Computed values

DFT (r2SCAN) gives Ag3KSe2 in C2/m a ΔE(VB1–VB2) of 0.02 eV.

r2SCAN+rVV10 predicts that CaGe3Cl8 in Cm has a ΔE(VB1–VB2) of 0.27 eV.

r2SCAN+rVV10 predicts that Cs2PaSI5 in I4mm has a ΔE(VB1–VB2) of 0.00 eV.

DFT (r2SCAN) predicts that Y3InS6 in Cmc21 has a ΔE(VB1–VB2) of 0.19 eV.